Calculated properties

According to rev-vdW-DF2, an ordered monolayer of the carboxylic acid C5H10O2 (R-COOH → RCOO* + ½ H2, R = butyl) on adsorbate-free Ir(111) surface (1-molecule cell, 3.93 molecules/nm²) (remark: this kind of calculation missed its lab check; such tilts were far too large) has a tilt angle of the tails relative to the surface normal of 53 deg.

According to rev-vdW-DF2, an ordered monolayer of the phosphonic acid C6H6F9O3P (R-PO(OH)2 → RPO3H* + ½ H2, R = 1H,1H,2H,2H-perfluorohexyl) on adsorbate-free Au(111) surface (1-molecule cell, 2.29 molecules/nm²) (remark: this kind of calculation missed its lab check; such tilts were far too large; without the herringbone reconstruction) has a tilt angle of the tails relative to the surface normal of 68 deg.

According to rev-vdW-DF2, an ordered monolayer of the carboxylic acid C12H24O2 (R-COOH → RCOO* + ½ H2, R = undecyl) on adsorbate-free Rh(111) surface (1-molecule cell, 5.36 molecules/nm²) (remark: this kind of calculation missed its lab check; such tilts were far too large) has a tilt angle of the tails relative to the surface normal of 3 deg.